Calculated properties

- HfS3Se5Sn3 (P3m1, no. 156): DFT-LDA calculated lowest direct band-gap energy E_dir 0.859 eV
- AgSSeY (Cmm2, no. 35), +1.5% uniaxial strain parallel to [010]: GGA-PBEsol calculated lowest direct band-gap energy E_dir 0.870 eV
- ZnPb2S3 (Immm): r²SCAN calculated lowest direct band-gap energy E_dir 1.476 eV
- Ga4AlSb5 (I-4): HSE calculated lowest direct band-gap energy E_dir 1.030 eV; vs observed: Al0.2Ga0.8Sb (alloy, F-43m): band gap = 0.94 eV (300 K, cast ingot, p-type 8.6e17 to 2.8e18 cm-3, optical)